Simulation summary

At the rev-vdW-DF2 level, Nb3Te2 [I4/mmm] (ε_[110] = +1.5%, uniaxial) shows a volume per atom of 22.5 Å^3/atom.
Measurements on CdGeO3 (diopside type, C2/c) at ambient pressure find a density of 5.7 g/cm³ (direct density measurement). According to DFT-PBEsol, CdGeO3 [R-3c] (P = 10 GPa) has a cell length a of 5.210 Å, a unit-cell parameter c of 12.69 Å, a mass density of 7.785 g cm⁻³, an average nearest-neighbor distance ⟨dNN⟩ of 1.945 Å, a d_min(Ge–first shell) of 1.891 Å and a maximum first-shell bond length around germanium of 1.891 Å.
Experiment gives La2O7Ti2 (P21) an optical gap of 4.0 eV. According to SCAN+rVV10, layered perovskite La2O7Ti2 [P21] has a calculated energy gap of 3.34 eV.
At the r2SCAN-L level, Fe2O9PbSr3 [P-3m1] shows a density of states N(E) averaged over approximately EF ± 0.4 eV of 0.208 states/eV per atom, a spin polarisation near the Fermi level of -12.74 % and a largest atomic spin magnetic moment of 3.181 μ_B.